{"compound": "bare Mo(110) versus amorphous Si3N4 with 4.3 NH2 and 4.3 NH per nm²", "system": "initial uptake of MoCl5 after the inhibitor C6H6 (100 Pa; a full layer wherever it stays), precursor at 10 Pa", "method": "transition-state theory on rev-vdW-DF2//r²SCAN+rVV10 (no better than guessing on published processes)", "remark": "this method missed its lab check on sticking probabilities; first steps on ideal surfaces, not a film's selectivity; one patch of a glass that a learned potential made; the slab has a lower form; this approach missed its lab check on selectivity; uptake on Mo(110) may be too high; uptake on Si3N4 may be too high", "log10 uptake rate on Mo(110) minus log10 uptake rate on Si3N4 at 250 °C": 0.0, "log10 uptake rate on Mo(110) minus log10 uptake rate on Si3N4 at 400 °C": 0.5}